DFT results

| crystal | case | functional | quadrupole coupling eQVzz/h of ¹⁷O [MHz] | net spin on the atom (in its Voronoi cell) [electrons] |
|---|---|---|---|---|
| alpha-aluminium oxide | complex of an interstitial copper atom and a gallium-for-aluminum substitution (Cu$_\text{i}$–Ga$_\text{Al}$), charge +3, spin 1, about C1 symmetry, nucleus: O with 4 Al at 1.91 to 2.12 Å and 1 Cu at 1.92 Å, 1.92 Å from the atom with the most spin, the higher in isotropic coupling's size of 2 such | r2SCAN on HSE06 geometries | -3.43 | 0.162 |